Simulation summary

Formula & Symmetry & System & Theory & Remark & Result \\
\hline
triclinic TeSe$_{3}$O(01$\bar{1}$) & P1 & - & r2SCAN+rVV10 & may be polar & E$_{surf}$ 0.3 J/m² \\
orthorhombic K$_{2}$ZnAlF$_{7}$ & Imma & - & r²SCAN & - & heat of formation -3.3 eV atom⁻¹ \\
Ta2Nb2Pd & Fmmm & (115) surface & r²SCAN & - & workfunction 4.6 eV \\
hexagonal magnesium boron nitride & P6$_{3}$/mmc & - & r²SCAN & - & interband spacing to the next-higher band at the electron band edge 0.55 eV; minimum splitting between the top two valence bands near the VBM 0.00 eV; hole effective mass in the lightest direction 2.20 m_e; absolute VBM offset between spin channels 0.00 eV; VB1–VB2 splitting at the VBM 0.00 eV \\
tetragonal Nb$_{5}$Ge$_{3}$(102) & - & - & r2SCAN+rVV10 & - & workfunction 4.2 eV \\
AgAu5Ge & P4/mmm & (001) surface & RPA, on RPBE's structures & - & CO adsorption energy (RPA) -0.05 eV \\
LaNiIn & P-62m & - & r²SCAN & - & calculated VBM–CBM gap 0.0 eV \\
Li12Cd6In & R-3 & (0001) surface & r²SCAN & on (0001), O next to Li, H to Cd and Li & DFT-r2SCAN reaction barrier for H$_{2}$O dissociation from the adsorbed molecular precursor 0.27 eV; r2SCAN energy of H$_{2}$O fragments coadsorbed on neighboring sites -2.49 eV; E$_{TS}$ for H$_{2}$O dissociation in r2SCAN -0.544 eV \\